CeCuS2 (cerium copper sulfide) (P21/c) by r2SCAN meta-GGA -> S 3p-band center vs. VBM (occupied states) -3.91 eV
Cs2Pd3US6 (cesium palladium uranium sulfide) (Fmmm) by r2SCAN+rVV10 -> U 5f-band center vs. VBM (occupied states) -0.92 eV, sulfur 3p occupation number per atom 4.6, S 3p-band center vs. VBM (occupied states) -3.31 eV